At the RPBE//rev-vdW-DF2 level, an adlayer of atomic Si on Si/Ti-terminated C54-TiSi2(131) (axes a < b < c) (simulation cell of 1.11 nm² in the surface plane) (remark: not checked against measurements; the surface itself rearranges; at best metastable in rev-vdW-DF2) shows an adlayer formation energy per adsorbate at 18.1/nm², with gaseous SiH4 and H2 as reference states of 0.20 eV.

At the a collision-limit estimate on r2SCAN-D4//PBE0-D3(BJ) level, the gas-phase reaction Ge(NMe2)2(OH)2 → Ge(NMe2)(OH)2 + NMe2 (remark: not checked against measurements) shows a common logarithm of an upper bound on the high-pressure-limit rate constant in s⁻¹ at 200 °C of -8.9, a common logarithm of an upper bound on the high-pressure-limit rate constant in s⁻¹ at 300 °C of -3.9 and a common logarithm of an upper bound on the high-pressure-limit rate constant in s⁻¹ at 400 °C of -0.3.

According to r2SCAN molecular dynamics, one impact of a neutral 15 eV Ar atom on Si(100)-(2×1), with one F on each dimer atom (incident along the normal, on a line that passes 1.31 Å from Si 2.5 Å below the top and 0.63 Å from Si 3.9 Å below the top, slab at 0 K, depths below the host's highest atom, negative above it) (remark: one trajectory, not a mean) has a ΔE_pot at 1.3 fs of -0.02 eV, a ΔE_pot at 8.9 fs of 0.07 eV, a ΔE_pot at 16.6 fs of 0.46 eV, a ΔE_pot at 24.4 fs of 1.12 eV, a ΔE_pot at 32.5 fs of 1.07 eV and a ΔE_pot at 40.5 fs of 0.95 eV.

According to r2SCAN+rVV10, MoO2Cl2 adsorbed on a full inhibitor layer of dichlorodimethylsilane (bound by SiMe2Cl2 + H* → SiC2H6Cl* + HCl; 3.6 per nm²) on a-Al2O3 (7.2 OH/nm²) (lateral cell area: 1.11 nm²) (remark: one patch of a glass that a learned potential made; the slab has a lower form) has a shortest Mo–Cl distance between the molecule and an inhibitor (Mo in the molecule, Cl in the inhibitor) of 3.41 angstrom, a height of the precursor's Mo relative to the undisturbed layer's topmost non-H atom of 2.1 angstrom and a net Bader charge of the adsorbed molecule of -0.02 e.

At the CCSD(T)//ωB97X-D3(BJ) level, gaseous GaMe2(SH) (name: dimethyl(sulfanyl)gallium) (remark: not checked against measurements) shows a vertical IP of 9.62 eV, an adiabatic IP of 9.03 eV, an adiabatic electron affinity of 0.21 eV and an E(neutral) − E(anion) at the anion's equilibrium geometry of 1.15 eV.

At the hybrid DFT (HSE06) level, a substitutional La impurity at the In site in ordered In0.75Al0.25As [P-43m, cubic] (alloy with an ordered atomic arrangement) shows an only stable charge state of 0.00 e.

According to r2SCAN ΔSCF on r2SCAN+rVV10 geometries, a surface O atom (bonded to 2 Si; 2.8 Å below the adsorbate-free surface's top heavy atom) beside reacted ClF3 (split into ClF (with no bond to the surface), CH3F (with CH3 from the slab, with no bond to the surface) and F (on Si)) on a-SiO2 with CH3 bonded to surface Si at 4.1 groups/nm² (areal coverage of 0.69 per square nanometer) (remark: its lab check passed, but had no case like this; one small patch, and a learned potential made the glass; other products may be lower) has an O 1s binding energy (referenced to the vacuum level of the adsorbate-free surface, calibrated to one measured line) of 537.41 eV, a ΔBE(O 1s) vs. the substrate peak of 0.07 eV, an initial-state contribution to the O 1s core-level shift relative to the substrate peak of -0.09 eV and a screening component of the substrate-referenced oxygen 1s binding-energy shift of 0.16 eV.

According to HSE06 + one-dimensional multiphonon theory, Zn on Al's site in wurtzite AlN [P63mc] (net spin 1 μB at charge 0 and 0 μB at charge -1) (remark: from an extrapolated curve; near or past the s-wave limit, so it only shows fast capture; such values missed their lab check badly, and real capture can be far faster) has a direct MPE hole capture cross section at 300 K (initial charge -1) of 5e-13 cm², a direct MPE hole capture cross section at 150 K (initial charge -1) of 8.9e-13 cm², a direct MPE hole capture cross section at 450 K (initial charge -1) of 3.8e-13 cm², a nonradiative hole capture coefficient at 300 K, direct multiphonon emission, for a centre initially in charge state -1 of 4.6e-06 cm³/s and an activation energy of the hole capture cross section near 300 K for charge state -1 of -0.02 eV.